Computed values

When an In atom (with a share of the trapped electrons; neighbours O at 2.09, 2.12, 2.15 and 2.50 Å; nearest metal In at 2.92 Å; 3.59 Å from the defect) at interstitial H (charge -1; as a hydroxyl; nearest metals Ga at 2.4 Å, In at 2.8 Å, In at 2.9 Å, In at 3.1 Å and Ga at 3.1 Å) in amorphous In-Ga-Zn oxide (In:Ga:Zn = 3:2:1) is calculated with DFT (r2SCAN) (remark: not checked against measurements; a learned potential made the glass; metals trap two of the electrons, and in HSE06 such forms are almost never as stable as charge +1; includes a lasting rearrangement of the glass; without the cell's charged background, about 0.2 eV higher per unit of positive charge; with the core hole its sign may differ), the initial-state In 1s binding-energy shift (relative to its element's mean in the defect-free film) is -0.25 eV and the initial-state In 1s binding-energy shift (relative to the same atom without the defect) is 0.22 eV.
We ran r2SCAN ΔSCF on r2SCAN+rVV10 geometries on an S atom (in a molecule with no bond to the surface; bonded to H and C; accepting an H bond from O) of intact adsorbed BuSH on α-cristobalite SiO2(101) with 4.9 single silanols per nm² (coverage 0.61 per nm²) (remark: not checked against measurements) and found that its core-level S 2p3/2 binding-energy shift (relative to S bonded to H and C in gaseous BuSH) is -0.03 eV, its initial-state part of the S 2p3/2 shift (relative to S bonded to H and C in gaseous BuSH) is 0.92 eV and its final-state (screening) part of the S 2p3/2 shift (relative to S bonded to H and C in gaseous BuSH) is -0.95 eV.
When an O atom (bonded to 1 In, 1 Ga and 1 Zn; 3.08 Å from the defect) at interstitial H (charge +1; as a hydroxyl; nearest metals In at 2.5 Å, In at 2.7 Å, Ga at 3.0 Å, In at 3.2 Å and In at 3.3 Å) in amorphous In-Ga-Zn-O (In:Ga:Zn = 1:4:1) is calculated with DFT (r2SCAN) (remark: such values missed their lab check; a learned potential made the glass), the quadrupole coupling C_Q of ¹⁷O is 5.25 MHz and the field-gradient asymmetry η is 0.58.
We ran PBEsol ΔSCF on r2SCAN+rVV10 geometries on a Si atom (bonded to H, and to 2 Si and 2 Ti of the surface) of intact adsorbed Si2H6 on bare C54-TiSi2(001) (coverage 0.64 per nm²) (remark: its lab check passed, but had no case like this; the thin slab distorts; the surface is metastable, as it has a lower form; partly dissociated, with a bond stretched by over 18%; at best metastable, as a reacted form is lower) and found that its core-level Si 2p3/2 binding energy (from the Fermi level, calibrated to one measured line) is 99.90 eV and its core-level Si 2p3/2 binding-energy shift (relative to the substrate's own line) is 0.74 eV.
We ran DFT (r2SCAN) on near-interfacial V_O defect with one Cl atom added, a-SiO₂ on a-InGaZnO₄, model #2 (1.2 Å from interface 1 on the amorphous InGaZnO₄ side) (remark: one site in one model; the defect moves or rebonds away from this site; a nearby site is lower; a lower structure may be missing; not checked against measurements) and found that its binding energy (positive if bound) relative to a free Cl atom (Fermi level at the VBM of amorphous InGaZnO4) is 2.47 eV, its binding energy (positive if bound) relative to a free Cl atom (Fermi level at mid-gap of amorphous InGaZnO4) is 3.23 eV and its binding energy (positive if bound) relative to a free Cl atom (Fermi level at the CBM of amorphous InGaZnO4) is 3.98 eV.
When solute Ni atoms in hexagonal TaN (tantalum nitride) [P-6m2, #187] (chemical potentials bounded by the elemental phases or spontaneous vacancy formation, competing compounds not considered) is calculated with PBEsol on r2SCAN geometries (remark: not checked against measurements), the equilibrium activation energy of diffusion as an interstitial, from its most stable site (Ta-rich) is 7.16 eV and the equilibrium activation energy of diffusion as an interstitial, from its most stable site (N-rich) is 9.83 eV.
When the polar dissociation of an isolated Ru(OH)₄ molecule to Ru(OH)₃⁺ and OH⁻ by electron impact is calculated with PBE0-D3(BJ)//ωB97X-D3(BJ) (remark: not checked against measurements), the thermochemical threshold energy at 0 K is 9.59 eV.
We ran r2SCAN+rVV10 on the etch step (*N)2(*NH)SiF + H2O(g) + H2O(g) → (*N)2SiF(OH)···*NH2 + H2O(g) (H2O adding across the Si-N back bond (to *NH), with a second H2O as the proton's relay) on β-Si3N4(0001) with 6.0 NH2 and 6.0 NH per nm² (1.50 nm² cell) and found that its Bader charge of the reacting Si atom at the transition state is 3.25 e and its Bader charge of the reacting N atom at the transition state is -1.74 e.
We ran hybrid DFT (HSE06) on an O vacancy with added NH near the interface of Si4O5N2 on Si(001) (0.3 Å from interface 1 on the amorphous Si₄O₅N₂ side) (remark: one site in one model; the passivant doesn't stay bonded at the defect) and found that its net spin moment (charge state -1) is 1 μB and its largest Hirshfeld spin of one atom, on Si (charge state -1) is 0.18 μB.
When gaseous ZrMe4 (name: tetramethylzirconium) is calculated with binary-encounter-Bethe (BEB) theory on Hartree-Fock orbitals with an ωB97M-V threshold (remark: not checked against measurements; Hartree-Fock's electronic state may differ from DFT's), the total electron-impact ionization cross section at 10 eV is 0.238 Å², the total electron-impact ionization cross section at 12 eV is 1.29 Å², the total electron-impact ionization cross section at 15 eV is 3.12 Å², the total electron-impact ionization cross section at 20 eV is 7.43 Å², the total electron-impact ionization cross section at 30 eV is 12.9 Å² and the total electron-impact ionization cross section at 50 eV is 17.0 Å².
When the gas-phase reaction Al(N(CH3)2)Br2 → Al(N(CH3)2)Br + Br is calculated with a collision-limit estimate on CCSD(T)//PBE0-D3(BJ) with Lindemann falloff (remark: not checked against measurements), the log10 of an upper bound on the rate constant in s⁻¹ (300 °C, in 100 Pa of N2) is -21.6.
When polar orthorhombic (Pca21) Hf0.5Zr0.5O2 with Ca on 3.12% of the cation sites and compensating vacancies on 1.56% of the O sites ((001) film at -2% biaxial strain, one quasi-random Zr16Hf15CaO63 cell, lowest unconstrained path found for polarization reversal in 32 formula units) is calculated with r2SCAN+rVV10, the volume per cation site (at the transition state) is 32.96 Å³ and the calculated band gap (at the transition state) is 4.2 eV.
When the reaction MoO2(NH)Br2* + H* → MoO2(NH)Br* + HBr* on Mo/N-terminated β-Mo2N(001) is calculated with harmonic transition-state theory on optB88-vdW//rev-vdW-DF2 (remark: the same calculation in rev-vdW-DF2 missed its lab check on barriers; the program warned about an electronic state; close to its periodic image, so may depend on the cell's size; only an estimate, as no saddle converged), the log10 of the backward rate constant in s⁻¹ (300 °C, per site at unit coverages) is 7.1.
When gaseous Zn(OiPr)2 (name: diisopropoxozinc) is calculated with ωB97M-V//ωB97X-D3(BJ), the change in the cation's energy on relaxing from the neutral's geometry is -0.38 eV.
We ran RPBE on a 3-atom Ta cluster on bare TiN(111), ending in Ti (lowest form found, unreacted with the surface) (remark: the same calculation in r2SCAN+rVV10 missed its lab check; the slab's magnetism may be an artefact) and found that its energy per atom relative to the bulk metal is 1.09 eV and its binding energy per atom against free atoms (positive if bound) is 6.39 eV.
We ran r2SCAN-D4//ωB97X-D3(BJ) on the insertion reaction WO₂Cl₂ + SiCl₂ → WO₂(SiCl₃)Cl in the gas phase (remark: the same calculation in ωB97M-V missed its lab check on transition metals' reaction enthalpies) and found that its reaction enthalpy at 298 K is -116.0 kJ/mol.
When the Fe_Si defect in Si (silicon) (total magnetic moment 4 μB for q = 0 and 5 μB for q = -1) is calculated with DD-r2SCAN (remark: the spin is unsure; such values missed their lab check), the relaxation energy (charge 0, from the geometry of charge -1) is 0.08 eV, the Huang Rhys factor (charge 0, from the geometry of charge -1) is 3.9, the effective phonon energy (charge 0, along the 0/-1 configuration coordinate) is 20 meV, the relaxation energy (charge -1, from the geometry of charge 0) is 0.09 eV, the Huang Rhys factor (charge -1, from the geometry of charge 0) is 4.2 and the effective phonon energy (charge -1, along the 0/-1 configuration coordinate) is 20 meV.
When the aqueous cleavage of the Ge-O bond of Ge(OH)3-OH by H3PO4 (3 further explicit waters, etchant at 1 mol/L, associative path) is calculated with LC-ωPBE-D3(BJ)/SMD//B3LYP-D4 (remark: this method missed its lab check), the Gibbs energy barrier at 25 °C (largest rise from the reactants or any minimum reached first) is 39.6 kJ/mol and the log10 of the Eyring rate per bond in s⁻¹ (25 °C, 1 mol/L of etchant) is 5.8.
We ran TASK on a Si vacancy near the interface of SiO2 on Si0.75Ge0.25(001) strained to Si (2.0 Å into the Si0.75Ge0.25 from interface 2, at a site bonded to 4 Si) (remark: one site in one model; one charge is only metastable; a nearby site is lower; a lower state of another sort isn't counted; the defect moves or rebonds away from this site; includes a wider rearrangement of the stack; the carrier is trapped on other atoms nearby; not converged with the cell's size; the same calculation in HSE06 missed its lab check) and found that its transition level above valence band of Si0.75Ge0.25 (+1/0) is -1.63 eV.
When an O atom (bonded to 4 In; 3.33 Å from the defect) at an O vacancy holding one H (charge +1; as H on metal; the missing O was bonded to 3 In; nearest metals In at 1.9 Å, In at 2.3 Å, In at 2.4 Å, In at 3.4 Å and In at 4.0 Å) in non-crystalline In₂O₃ is calculated with DFT (r2SCAN) (remark: not checked against measurements; a learned potential made the glass; without the cell's charged background, about 0.2 eV higher per unit of positive charge; with the core hole its sign may differ), the initial-state O 1s binding-energy shift (relative to its element's mean in the defect-free film) is 0.05 eV and the initial-state O 1s binding-energy shift (relative to the same atom without the defect) is 0.00 eV.
We ran r2SCAN+rVV10 on Pt-substitutional Ir in freestanding ML 1T-PtS₂ (remark: such values missed their lab check) and found that its transition level above valence band (+1/0) is -0.15 eV, its transition level below conduction band (+1/0) is 2.21 eV, its transition level relative to the vacuum level (+1/0) is -6.83 eV, its transition level above valence band (0/-1) is 0.93 eV, its transition level below conduction band (0/-1) is 1.13 eV and its transition level relative to the vacuum level (0/-1) is -5.75 eV.
We ran detailed balance with unit sticking on r2SCAN+rVV10//rev-vdW-DF2 on SiCl₃OH adsorbed on the (110) facet of tetragonal-phase MoSi₂ terminated by molybdenum and silicon (remark: the same calculation in rev-vdW-DF2 missed its lab check on binding energies) and found that its log10 of the desorption rate constant in s⁻¹ (200 °C) is 0.9, its log10 of the desorption rate constant in s⁻¹ (300 °C) is 3.7 and its log10 of the desorption rate constant in s⁻¹ (400 °C) is 5.6.
We ran r2SCAN+rVV10 on the reaction Bi (adatom) + P (top layer) → Bi (top layer) + P (adatom) (an adatom's exchange into the top layer) on bare InP(110) surface (lateral cell area of 1.47 nm²) and found that its zero-point correction to the activation barrier is -0.01 eV and its zero-point correction to the reaction energy is 0.00 eV.
We ran LAK + Boltzmann transport with a constant relaxation time on hexagonal Rh₆Sn₄B [P6₃/mmc, #194] (cell and coordinates from the r²SCAN meta-GGA) (remark: the same calculation in r2SCAN missed its lab check on Hall coefficients for a constant mean free path; a component's sign depends on the scattering that is assumed; so anisotropic that a polycrystal's value can lie far from the mean) and found that its ordinary weak-field Hall coefficient at 295 K (negative if electron-like) (field along a) is 10.1 ×10⁻¹⁰ m³/C, its ordinary weak-field Hall coefficient at 295 K (negative if electron-like) (field along c) is -8.38 ×10⁻¹⁰ m³/C and its ordinary weak-field Hall coefficient at 295 K (negative if electron-like) (averaged over directions) is 3.96 ×10⁻¹⁰ m³/C.
We ran r2SCAN+rVV10 on a C atom (in C7H9Ru; bonded to 3 C and Ru) of the adsorbed product of the step O-H* + Ru(EtCp)2 → O-Ru(EtCp)* + EtCpH on monoclinic HfO₂(-111) hydroxylated to 2.3 bridged and 2.3 terminal OH groups/nm² (at a coverage of 0.76/nm²) (remark: the product may have lower forms) and found that its shortest bond length C-C is 1.43 Å, its longest bond length C-C is 1.50 Å, its bond length C-Ru is 2.14 Å and its height above the adsorbate-free surface's top heavy atom is 2.2 Å.
When Nb2InC MAX phase [P63/mmc] (r2SCAN structure) is calculated with PBEsol + Boltzmann transport with a constant relaxation time (remark: the same calculation in r2SCAN missed its lab check on Hall coefficients for a constant mean free path), the ordinary weak-field Hall coefficient at 295 K (negative if electron-like) (field along a) is -4.27 ×10⁻¹⁰ m³/C, the ordinary weak-field Hall coefficient at 295 K (negative if electron-like) (field along c) is -0.289 ×10⁻¹⁰ m³/C and the ordinary weak-field Hall coefficient at 295 K (negative if electron-like) (averaged over directions) is -2.94 ×10⁻¹⁰ m³/C.
We ran DFT (r2SCAN) on diffusion of the Rh self-interstitial along the Σ5 (310)[001] symmetric tilt grain boundary in CsCl-type RhAl (remark: not checked against measurements) and found that its migration barrier (along [001]) is 1.99 eV.
We ran RPBE ΔSCF on r2SCAN+rVV10 geometries on an N atom (bonded to 2 C and Hf) of intact adsorbed Hf(NMe2)4 on bare CoSi2(111), ending in a Si-Co-Si trilayer (coverage 0.91 per nm²) (remark: its lab check passed, but had no case like this; the hole is probably overscreened in this small cell) and found that its core-level N 1s binding energy (from the Fermi level, calibrated to one measured line) is 398.19 eV.
We ran ωB97M-V without VV10//ωB97X-D3(BJ) on gaseous BH(AsH3) (name: (arsine)hydridoboron) (remark: a ground state's spin is unsure; a species has a lower, rearranged form) and found that its dipole moment is 3.35 D.
We ran LAK on r2SCAN geometries on a Zn atom (bonded to 4 O; 3.81 Å from the defect) at an O vacancy holding one H (charge -1; as H on metal; the missing O was bonded to 3 In and 1 Zn; nearest metals Zn at 1.9 Å, In at 2.2 Å, In at 2.6 Å, In at 3.1 Å and Zn at 3.7 Å) in amorphous In-Ga-Zn oxide (In:Ga:Zn = 1:1:2) (remark: such values missed their lab check; a learned potential made the glass; metals trap two of the electrons, and in HSE06 such forms are almost never as stable as charge +1; includes a lasting rearrangement of the glass) and found that its quadrupole coupling C_Q of ⁶⁷Zn is -14.7 MHz.
We ran rev-vdW-DF2 on CH₃N(C)CH₂CN(CH)CH₃(ads) on Co(0001) (remark: this method missed its lab check) and found that its formation energy (against CH4(g), NH3(g) and H2(g)) is 6.68 eV.
We ran hybrid DFT (HSE06) on interstitial H in amorphous In-Zn oxide (In:Zn = 1:3) (153-atom sample no. 6) (remark: a learned potential made the glass; not checked against measurements; the RPA puts such levels lower in energy) and found that its transition level below conduction band (+1/-1, between each charge's most stable site, counting only the hydride at -1) is -1.27 eV and its transition level below conduction band (+1/-1, between each charge's most stable site) is -1.20 eV.